Calculated properties

compound & symmetry & system & method & remark & result \\
\hline
SnGe$_{3}$Si$_{6}$ & Imm2, #44 & - & DFT-PBEsol & doubtful: the gap is so narrow that the bands may be crossed or inverted & calculated minimum vertical band gap 0.027 eV \\
SbPOCl$_{8}$ & Pnma, #62 & - & N12-SX & - & calculated minimum vertical band gap 3.337 eV \\
Mg2InSbO6 & R3 & +1% uniaxial strain along [0001] & TASK & - & calculated minimum vertical band gap 4.106 eV \\
C$_{4}$H$_{7}$N$_{3}$S$_{2}$ & P2$_{1}$/c, #14 & - & DD-RSH-CAM & doubtful: the cells may differ in a second way, such as a distortion that only some of them made, so their differences needn't come from the stated change & calculated minimum vertical band gap 4.042 eV \\
K$_{2}$Cu$_{2}$STe & Amm2, #38 & - & PBE0 & - & calculated minimum vertical band gap 3.243 eV \\
C$_{52}$H$_{46}$O$_{4}$ & P-1, #2 & - & HSE06+D3 & - & calculated minimum vertical band gap 2.672 eV \\
Mg$_{2}$TiO$_{4}$ & Imma, #74 & - & HSE12 & - & calculated minimum vertical band gap 5.707 eV \\
Al2SeSCl2 & Pm & +1.2% uniaxial strain along [010] & MN12-SX & - & calculated minimum vertical band gap 4.821 eV; median optical transition energy 8.881 eV \\
CdClI & P21/m & +2.4% uniaxial strain along [001] & HSE12 & - & calculated minimum vertical band gap 3.719 eV \\
Na2MgSnCl6 & R3 & - & hybrid DFT (HSE06) & - & calculated minimum vertical band gap 4.557 eV \\
Cs$_{2}$ScI$_{5}$ & P4/mmm, #123 & ε = +1.5% along [001], all other strain components zero & DFT (r2SCAN) & - & calculated minimum vertical band gap 2.272 eV \\
Ge$_{3}$Cl$_{2}$Br$_{4}$ & P-3m1, #164 & - & hybrid DFT (HSE06) & - & calculated minimum vertical band gap 3.122 eV \\